r2SCAN with a full core hole predicts that an O atom (neighbours In at 2.05 Å (which has 4 O), Zn at 2.08 Å (5 O), In at 2.20 Å (6 O), In at 2.26 Å (6 O); 1.77 Å from the defect) at an O vacancy (charge +2; the missing O was bonded to 4 In; nearest metals In at 2.0 Å, In at 2.2 Å, In at 2.3 Å, In at 2.3 Å and Ga at 3.4 Å) in amorphous InGaZnO_x (In/Ga/Zn molar ratio 10/1/1) (remark: such values missed their lab check; a learned potential made the glass) has an O K-edge absorption onset shift relative to the same atom without the defect of -0.33 eV and a change in oxygen K-edge X-ray absorption centroid energy from that of the same atom without the defect of -0.24 eV.

DFT (r2SCAN) predicts that monoclinic (P21/c) HfO2 with Ti on 6.25% of the cation sites (clamped to the polar phase's (001) plane at +1% biaxial strain, in its own lowest orientation, one quasi-random Hf30Ti2O64 cell) (remark: not checked against measurements) has an energy relative to the polar orthorhombic Pca2_1 film of -54.0 meV per formula unit.

HSE06 ΔSCF on r2SCAN+rVV10 geometries predicts that a Cl atom (in CH3AlClO3; bonded to Al; accepting an H bond from O) of the adsorbed product of the step O-AlMeCl* + O3 → O-AlCl(CH2-OOOH)* (earlier: AlMe2Cl monomer binds at O-H and loses Me as CH4) on (101) face of alpha-cristobalite SiO₂ carrying 4.9 hydroxyls per square nanometre as single silanols (coverage 0.61 per nm²) (remark: not checked against measurements; the product may have lower forms) has a ΔEB(Cl 2p3/2) relative to gaseous Me2AlCl, Cl bonded to Al of -0.42 eV.

r2SCAN ΔSCF on r2SCAN+rVV10 geometries gives a Cl atom (bonded to Al; accepting an H bond from O; Cl-Al 2.15 Å; one of 2 alike) of intact adsorbed Al2Cl6 on hydroxylated α-Al₂O₃(0001) termination with 15.3 μ-OH/nm² (coverage 0.73 per nm²) (remark: not checked against measurements; partly dissociated, with a bond stretched by over 18%) a Cl 2p3/2 XPS chemical shift referenced to the Cl atom bonded to Al in the free Al₂Cl₆ molecule of -3.41 eV, an initial-state component of the Cl 2p3/2 binding energy shift with respect to Cl bound to Al in gaseous Al₂Cl₆ of -2.48 eV and a core-hole screening part of the Cl 2p3/2 CLS relative to Cl bonded to Al in an isolated Al₂Cl₆ molecule of -0.93 eV.

LAK gives Ni2AuSn4 in R-3m (remark: not checked against measurements) a ρ₀λ product along a (constant mean free path approximation) of 11.3 ×10⁻¹⁶ Ω m², a ρλ along the c axis at constant λ of 29.4 ×10⁻¹⁶ Ω m² and a direction-averaged ρ₀λ product (constant mean free path approximation) of 14.2 ×10⁻¹⁶ Ω m².

r2SCAN+rVV10 predicts that a shorted thin-film capacitor of wurtzite-structured Ga₀.₆₇Sc₀.₃₃N(0001) with Zr-terminated ZrN(111) as top and bottom electrodes (8 cation planes thick, ordered alloy with zigzag chains of the rarer cation, rock-salt ZrN strained to fit the film, single domain, planes counted from the interface that the polarization points away from) (remark: not checked against measurements; an interface reacted) has a cation ⟨q_Bader⟩ in cation layer 7 of 1.22 e and a cation ⟨q_Bader⟩ in cation layer 8 of 0.48 e.

harmonic transition-state theory on r2SCAN+rVV10//rev-vdW-DF2 predicts that the surface step Ru(PF₃)₂(ads) → Ru(PF₃)(ads) + PF₃(ads) on RuSi(110) (CsCl type, Ru/Si termination) with 14.4 preadsorbed Si per nm² (0.97 nm² cell) (remark: the same calculation in rev-vdW-DF2 missed its lab check on clean surfaces' barriers; an adsorbed state may be short-lived; the barrier may be too high, as the path starts above the reactants' lowest state; the surface itself rearranges) has a log10(k_rev/s⁻¹) at 300 °C, per site at unit coverages of 2.2.

rev-vdW-DF2 predicts that cyclo[CCCCHCH]* -> CCHCHCC* on Si/Ti-terminated Ti₅Si₃(0001) (remark: the program warned about an electronic state) has a stretched C–C distance of the dissociating bond in the transition state of 2.06 Å, an absolute value of the transition-state imaginary frequency, frozen slab of 255 cm^-1, a net atomic Bader charges summed over the adsorbate in the transition state of -2.46 e and a ZPE correction to Ea,fwd of -0.07 eV.

harmonic transition-state theory on optB88-vdW//rev-vdW-DF2 gives loss of one F atom from adsorbed SiF₄ to the surface, forming SiF₃* and F*, on Si-terminated Mo₅Si₃(110) (remark: the same calculation in rev-vdW-DF2 missed its lab check on barriers) a log10 k_fwd (s⁻¹) at 200 °C of 2.9, a log10 k_fwd (s⁻¹) at 300 °C of 4.4, a log10 k_fwd (s⁻¹) at 400 °C of 5.5, a log10(k_rev/s⁻¹) at 300 °C, per site at unit coverages of 1.3 and a log10 of the reactive sticking coefficient at 300 °C of -8.0.

r2SCAN+rVV10 gives the band of the antisymmetric B-H stretch of BH3 bonded to Si (one mode per cell) at the reacting site after the step B2H6(g) → BH3* + BH3(g) (at two neighbouring top atoms (bare Si and bare Si)) on Si(111) slab with H atoms on the remaining surface sites (1.2 nm² cell) (remark: not checked against measurements; the product may have lower forms) an out-of-plane IR intensity per cell of 2.7 km/mol.

DFT (r2SCAN) predicts that an O atom (bonded to 1 In and 2 Ga; 2.79 Å from the defect) at an O vacancy holding one H (charge +1; as H on metal; the missing O was bonded to 1 In and 2 Ga; nearest metals Ga at 1.6 Å, Ga at 2.0 Å, In at 2.5 Å, Ga at 3.3 Å and Ga at 3.6 Å) in amorphous oxide of In and Ga in the atomic ratio 1:5 (remark: not checked against measurements; a learned potential made the glass; without the cell's charged background, about 0.2 eV higher per unit of positive charge; with the core hole its sign may differ) has an O 1s XPS binding energy shift (initial-state approximation) referenced to the mean of all O sites in the defect-free film of -0.14 eV and a change in the atom's initial-state O 1s binding energy on introducing the defect of 0.20 eV.

r2SCAN+rVV10 predicts that chromium-doped Hf₀.₅Zr₀.₅O₂ in the polar Pca2_1 phase, Cr on 18.8% of cation sites with compensating V_O on 4.69% of O sites (stress-free, one quasi-random Hf13Zr13Cr6O61 cell, lowest unconstrained path found for polarization reversal in 32 formula units) (remark: the saddle is unconfirmed) has a transition-state cell volume normalized per cation site of 32.86 Å3 and a calculated energy gap (at the transition state) of 1.5 eV.

LDA on r2SCAN+rVV10 geometries gives an isolated slab with 6 metal-atom layers built from bulk ferroelectric Pca21 HfO₂ in the (001) orientation (polar axis c, 1×2 cell, with 2 × (OH⁻ added on the positive face and H⁺ added on the negative face), doped with 1 Al for Hf and 1 F for O per 52 Å² cell, dopants in the middle layers) (remark: not checked against measurements; includes a rearrangement of a face; sensitive to the arrangement of H; its sign can depend on which middle layer the dopants took) a vacuum-level offset of the doped film minus that of the undoped film (positively polarized surface relative to negatively polarized surface) of -1.59 eV.

G₀W₀@r2SCAN + r2SCAN relaxation energies gives interstitial manganese in Aurivillius-phase SrBi₂Ta₂O₉ in Cmc2₁ (remark: a lower state may be missing; less sure for a partly filled d or f shell; an unsure finite-size correction; the carriers may be the host's own; a charge may not be stable; the host's gap is unsure; a doubtful quasiparticle; not converged with the cell's size; not checked against measurements) a (+7/+6) level relative to the valence band maximum of 0.46 eV.

hybrid DFT (HSE06) predicts that Si on Hf's site next to interstitial O in HfO2 in Pca21 (charge -1, spin 1/2, about C1 symmetry, nucleus: O with 1 Si at 1.77 Å and 2 Hf at 2.15 to 2.34 Å, 2.48 Å from the atom with the most spin) (remark: this charge is never the stable one; the electron may be partly the host's own) has an isotropic ¹⁷O hyperfine constant A_iso of -11.8 MHz, an electron–nuclear dipolar coupling constant T for ¹⁷O (A∥ = A_iso + 2T) of -5.86 MHz, a nuclear quadrupole coupling constant of ¹⁷O of -4.28 MHz, a quadrupole asymmetry parameter of 0.71, a N↑ − N↓ in the atom's Voronoi cell of 0.033 electrons and an integrated s spin density inside the atomic PAW sphere of 0.002 electrons.

r2SCAN ΔSCF on HSE06 geometries gives a Ga atom (bonded to 2 O at 1.91 to 1.95 Å and 2 Sb at 2.67 to 2.73 Å; 0.8 Å into the GaSb from the interface) in a stack of Al₂O₃ on gallium-terminated (001) GaSb (remark: atoms' shifts narrowly missed their lab check; one small model of the interface) a ΔEB(Ga 2p) referenced to the average line position inside the GaSb of 0.57 eV.

PBEsol on r2SCAN+rVV10 geometries predicts that the 16-formula-unit anatase TiO₂ cell containing 1 substitutional Pb_Ti and 2 interstitial H_i (lowest arrangement found, stress-free, space group C2, the ideal anatase cell's axes a ≤ b) (remark: not checked against measurements) has an average titanium Born charge along a of 6.25 e, an average Z*bb(Ti) of 6.25 e, an average Born effective charge of Ti along the c axis of 5.55 e, an average lead Born charge along a of 3.29 e, an average Z*bb(Pb) of 3.29 e and an average Born effective charge of Pb along the c axis of 3.72 e.

DFT (r2SCAN) gives vacant O site in amorphous In–Ge oxide (In:Ge = 5:1) (remark: a learned potential made the glass; not checked against measurements; the RPA puts such levels lower in energy; some of its traps are shallow in r2SCAN, and may ionise in a larger cell; leaves out sites that trap nothing; at some sites another trap is over 1 eV lower) a SD of the (+2/0) CTL over sites of 0.32 eV, a standard deviation over sites of the transition level ε(+2/0), including any exothermic hop at each charge of 0.38 eV and a standard deviation over sites of the +2/0 transition level, both charges at one site of 0.32 eV.

LAK on r2SCAN geometries gives hexagonal GaN (P63mc) with Zr substituting for 2.78% of the Ga atoms (1.2×10²¹ cm⁻³) (periodic array of neutral dopants, at the undoped r2SCAN lattice, no spin-orbit coupling) (remark: the same calculation in HSE06 missed its lab check) a BM shift (undoped host, RBA, same electron density n) of 1.488 eV, an electron effective mass from the plasma frequency (undoped host, rigid bands, same n) of 0.460 m_e and an unscreened plasmon energy of the undoped host at matched electron density in the rigid-band approximation (RBA) of 1.91 eV.

DFT (r2SCAN) gives an O atom (bonded to 2 In and 1 Ga; to 3 In and 1 Ga without the defect; 3.45 Å from the defect) at an O vacancy with one H 2.3 Å away (charge -1; as H on metal; the missing O was bonded to 1 In and 2 Ga; the metals nearest to the vacant site are Ga at 1.7 Å, In at 1.7 Å, Ga at 2.2 Å, Zn at 3.2 Å and In at 3.2 Å) in amorphous InGaZnO_x (In/Ga/Zn molar ratio 2/1/1) (remark: such values missed their lab check; a learned potential made the glass; it may ionize in a larger cell; metals trap two of the electrons, and in HSE06 such forms are almost never as stable as charge +1; the sign means little, as η is near 1) a nuclear quadrupole coupling constant C_Q of ¹⁷O of 4.31 MHz and a η (EFG) of 0.93.

DFT (r2SCAN) gives a free-standing 1.24 nm thick (100) film of CoSi2 in Fm-3m (9 atomic layers, both faces Si-terminated, with 7.1 O atoms/nm² adsorbed in an ordered layer on the top face) (remark: magnetic here, unlike the bulk, perhaps spuriously) a largest atomic moment, m_max of 0.33 μ_B, a min. on-site moment μ_min (negative if antiparallel to μ_max) of -0.02 μ_B and a Σμ_i over all atoms in the 15-atom cell of 0.55 μ_B.

CCSD(T)//ωB97X-D3(BJ) predicts that the gas-phase protolysis SiHClI2 + HCl → SiCl2I2 + H2 (remark: the same calculation in ωB97M-V missed its lab check on activation energies; its basis overbinds saddles with such heavy atoms, so the barrier is probably too low) has an enthalpy of activation at 298 K (singlet pathway, from separated reactants) of 180.0 kJ/mol.

DFT-PBEsol predicts that the band of the symmetric N-H stretch of NH2 bonded to Si (2 modes per cell) at the reacting site before the step N-H* + HfCl4 → N-HfCl3* + HCl on Si₃N₄ (amorphous, surface NH₂: 4.3 nm⁻², surface NH: 4.3 nm⁻²) (1.2 nm² cell) (remark: not checked against measurements; one small patch, and a learned potential made the glass) has an out-of-plane IR intensity per cell of 5.5 km/mol.

G₀W₀@r2SCAN + r2SCAN relaxation energies predicts that gold at the gallium position in ordered Ga₀.₂₅Al₀.₇₅P in P4̄3m (an ordered alloy) (remark: spin-orbit coupling matters here, and is left out; less sure for a partly filled d or f shell; not converged with the cell's size; not checked against measurements) has a (−1/−2) level relative to the valence band maximum of 1.51 eV.